With Ziman's formula (on r²SCAN's electron-phonon coupling, with PBEsol's spin-orbit correction), we obtain for Th5AsS4 in Immm a (1/ρ)(dρ/dT) of the phonon-limited resistivity at 300 K in r2SCAN with any SOC correction of 0.351 % per K.